Calculated properties

According to r²SCAN, ScPdAg2 (F-43m) has a mean Bader effective charge QB of Sc of 1.65 e, a mean Bader effective charge QB of Pd of -0.89 e and a mean Bader effective charge QB of Ag of -0.38 e.
At the r²SCAN level, CaMg4Ir (Pmma) shows an average QTAIM atomic volume of Ca of 17.3 Å³, an average QTAIM atomic volume of Mg of 15.4 Å³ and an average QTAIM atomic volume of Ir of 59.5 Å³.
At the r²SCAN level, TiMo₂Al (F4̄3m) shows a real part of the dielectric function at 633 nm of 3.5 and an Im(ε) at 633 nm of 23.
According to r²SCAN, ScPt₂Au (P4/mmm) has a computed energy gap of 0.00 eV.
At the r²SCAN+rVV10 level, BaAg2SiSe2S2 (C2) shows a mean Bader effective charge QB of Ag of 0.34 e, a mean Bader effective charge QB of Ba of 1.51 e, a mean Bader effective charge QB of Si of 2.48 e, a mean Bader effective charge QB of Se of -1.07 e and a mean Bader effective charge QB of S of -1.26 e.
According to r²SCAN, YPt₃Si (P4mm) has an elastic tensor component C11 of 250 GPa, an elastic tensor component C12 of 127 GPa, an elastic tensor component C13 of 133 GPa, an elastic tensor component C33 of 293 GPa, an elastic tensor component C44 of 70.8 GPa and an elastic tensor component C66 of 96.7 GPa.
At the r²SCAN+rVV10 shifted to the HSE06 gap level, C₁₃H₁₅N₂O₅PS (P1̄) shows an absorption threshold for vertical transitions at α = 1 μm⁻¹ of 4.09 eV, a computed absorption onset relative to the band gap of 0.15 eV, an absorption threshold for vertical transitions at α = 10 μm⁻¹ of 4.16 eV, a coefficient of direct absorption for 589 nm light of 0.00 per μm and an ideal solar conversion efficiency of a 0.5 micron thick PV cell without phonon-assisted absorption of 0.0 %.
According to r²SCAN, La₂Pd₉Bi (P4/mmm) has an ε2 at 3 eV excluding the intraband (Drude) term of 17 and an ε2 at 5 eV excluding the intraband (Drude) term of 9.9.